DFT results

At the r²SCAN level, Co$_2$GeSc$_6$ (#71) shows an ε$_2$^inter(0.5 eV) of 49, an ε$_2$^inter(0.75 eV) of 45, an ε$_2$^inter(1 eV) of 37, an ε$_2$^inter(1.25 eV) of 29, an ε$_2$^inter(1.5 eV) of 27 and an ε$_2$^inter(2 eV) of 21.
According to r²SCAN, In$_3$RuSi$_2$Y$_3$ (#189) has an ε$_2$^inter(3 eV) of 22 and an ε$_2$^inter(5 eV) of 8.9.
At the r²SCAN level, Y2Ni2In3 (C2/m) shows an ε$_2$^inter(3 eV) of 12 and an ε$_2$^inter(5 eV) of 7.8.
According to r²SCAN, AlGeHf$_4$N$_2$ (#187) has an ε$_2$^inter(3 eV) of 15 and an ε$_2$^inter(5 eV) of 6.4.
At the r²SCAN level, Y3IrPdAgIn3 (P-6) shows an ε$_2$^inter(0.5 eV) of 46, an ε$_2$^inter(0.75 eV) of 30, an ε$_2$^inter(1 eV) of 20, an ε$_2$^inter(1.25 eV) of 32, an ε$_2$^inter(1.5 eV) of 26 and an ε$_2$^inter(2 eV) of 19.
At the r2SCAN+rVV10 level, CaCu (R-3m) shows an ε$_2$^inter(3 eV) of 3.9 and an ε$_2$^inter(5 eV) of 2.8.
At the r²SCAN level, EuSi$_2$ (#191) shows an ε$_2$^inter(0.5 eV) of 73, an ε$_2$^inter(0.75 eV) of 61, an ε$_2$^inter(1 eV) of 57, an ε$_2$^inter(1.25 eV) of 43, an ε$_2$^inter(1.5 eV) of 33 and an ε$_2$^inter(2 eV) of 15.
At the r²SCAN level, Re$_4$Si$_2$Sm (#136) shows an ε$_2$^inter(0.5 eV) of 22, an ε$_2$^inter(0.75 eV) of 17, an ε$_2$^inter(1 eV) of 22, an ε$_2$^inter(1.25 eV) of 20, an ε$_2$^inter(1.5 eV) of 19 and an ε$_2$^inter(2 eV) of 20.
According to r²SCAN, Au$_3$In$_2$ (#164) has an ε$_2$^inter(3 eV) of 7.5 and an ε$_2$^inter(5 eV) of 3.6.
According to r²SCAN, Cu$_3$Pd$_4$Zn (#139) has an ε$_2$^inter(3 eV) of 9.6 and an ε$_2$^inter(5 eV) of 5.7.
At the r²SCAN level, B$_7$NiSc$_3$ (#63) shows an ε$_2$^inter(3 eV) of 12 and an ε$_2$^inter(5 eV) of 8.4.
At the r²SCAN level, Ir5GaAl4 (P4/mmm) shows an ε$_2$^inter(0.5 eV) of 21, an ε$_2$^inter(0.75 eV) of 29, an ε$_2$^inter(1 eV) of 28, an ε$_2$^inter(1.25 eV) of 24, an ε$_2$^inter(1.5 eV) of 20 and an ε$_2$^inter(2 eV) of 14.
At the r²SCAN level, CuIn$_5$PtSr (#44) shows an ε$_2$^inter(0.5 eV) of 46, an ε$_2$^inter(0.75 eV) of 42, an ε$_2$^inter(1 eV) of 48, an ε$_2$^inter(1.25 eV) of 48, an ε$_2$^inter(1.5 eV) of 38 and an ε$_2$^inter(2 eV) of 24.
At the r2SCAN+rVV10 level, ScTe$_4$Y$_3$ (#65) shows an ε$_2$^inter(3 eV) of 2.6 and an ε$_2$^inter(5 eV) of 9.0.
At the r²SCAN level, Ca$_3$Ga$_7$Ir$_4$ (#12) shows an ε$_2$^inter(3 eV) of 11 and an ε$_2$^inter(5 eV) of 6.4.
At the r²SCAN level, CaHTl (#129) shows an ε$_2$^inter(0.5 eV) of 24, an ε$_2$^inter(0.75 eV) of 14, an ε$_2$^inter(1 eV) of 5.8, an ε$_2$^inter(1.25 eV) of 5.7, an ε$_2$^inter(1.5 eV) of 4.4 and an ε$_2$^inter(2 eV) of 27.
At the r²SCAN level, TiV$_2$W (#216) shows an ε$_2$^inter(3 eV) of 19 and an ε$_2$^inter(5 eV) of 13.
According to r2SCAN+rVV10, Br$_5$La$_4$Se (#12) has an ε$_2$^inter(3 eV) of 2.8 and an ε$_2$^inter(5 eV) of 1.1.
According to r²SCAN, HfPRu (#62) has an ε$_2$^inter(0.5 eV) of 30, an ε$_2$^inter(0.75 eV) of 18, an ε$_2$^inter(1 eV) of 12, an ε$_2$^inter(1.25 eV) of 19, an ε$_2$^inter(1.5 eV) of 31 and an ε$_2$^inter(2 eV) of 25.
According to r²SCAN, ThAu (Cmcm) has an ε$_2$^inter(3 eV) of 7.3 and an ε$_2$^inter(5 eV) of 7.2.
According to r²SCAN, Au$_3$InY$_2$ (#69) has an ε$_2$^inter(0.5 eV) of 57, an ε$_2$^inter(0.75 eV) of 59, an ε$_2$^inter(1 eV) of 36, an ε$_2$^inter(1.25 eV) of 21, an ε$_2$^inter(1.5 eV) of 13 and an ε$_2$^inter(2 eV) of 12.
At the r²SCAN level, Bi$_2$Pd$_4$Sr (#136) shows an ε$_2$^inter(3 eV) of 8.3 and an ε$_2$^inter(5 eV) of 5.3.
At the r²SCAN level, Ge$_4$IrLa$_2$Pd$_3$ (#99) shows an ε$_2$^inter(0.5 eV) of 78, an ε$_2$^inter(0.75 eV) of 60, an ε$_2$^inter(1 eV) of 33, an ε$_2$^inter(1.25 eV) of 24, an ε$_2$^inter(1.5 eV) of 17 and an ε$_2$^inter(2 eV) of 9.3.
At the r²SCAN level, In$_2$Na$_3$Pd$_3$ (#189) shows an ε$_2$^inter(3 eV) of 8.2 and an ε$_2$^inter(5 eV) of 3.7.